Calculations on Ge1 N2 Zn1 in R-3m ((0001)-plane biaxial strain: +1%) with PBEsol yield a strain normal to the (0001) plane of -0.448 %. With PBEsol, we obtain for Ca1 Mg2 Sb2 in P-3m1 ((0001)-plane biaxial strain: -1%) a strain normal to the (0001) plane of 0.667 %. Calculations on O1 Zn1 ((0001)-plane biaxial strain: +3.6%) with PBEsol yield a strain normal to the (0001) plane of -3.944 %. Calculations on Ga1 N3 Sc1 Y1 in P3m1 ((0001)-plane biaxial strain: -1.5%) with PBEsol yield a strain normal to the (0001) plane of 0.790 %. Calculations on C2 Hf1 Si1 in R3m ((0001)-plane biaxial strain: +2.4%) with r2SCAN yield a strain normal to the (0001) plane of -1.240 %. With PBEsol, we obtain for hexagonal Li3P ((0001)-plane biaxial strain: +1%) a strain normal to the (0001) plane of -0.065 %. Calculations on ordered Sc0.5Al0.5N in P3m1 ((0001)-plane biaxial strain: +1.6%) with PBEsol yield a strain normal to the (0001) plane of -2.875 %. With PBEsol, we obtain for K1 La1 S2 in R-3m ((0001)-plane biaxial strain: +1.5%) a strain normal to the (0001) plane of -1.253 %.